Computed values

With PET-OMat-S (machine-learned potential), we obtain for Ti5Cr (Cmmm) a heat of formation of 0.0 eV per atom. Calculations on double perovskite Ba2YSbO6 (Fm-3m, #225) with DFT-r2SCAN yield a heat of formation of -3.0 eV per atom. Calculations on cubic Ba3MgO4 (Pm-3m, #221) with DFT-PBEsol yield a heat of formation of -2.3 eV per atom. Calculations on Zn2ScSn (P4/mmm) with PET-OMat-S (machine-learned potential) yield a heat of formation of -0.4 eV per atom.